DFT results

1. monoclinic ZrO2 [P21/c], Ti on Zr's site next to interstitial O, charge -2: r2SCAN meta-GGA (remark: such values missed their lab check, which had only other elements) Zr 3d XPS binding energy shift from the pristine host (initial-state approximation, one atom 2.1 Å away from the defect center) -0.21 eV, Zr 3d XPS binding energy shift from the pristine host (initial-state approximation, one atom 2.3 Å away from the defect center) -0.48 eV, Zr 3d XPS binding energy shift from the pristine host (initial-state approximation, one atom 3.7 Å away from the defect center) -0.39 eV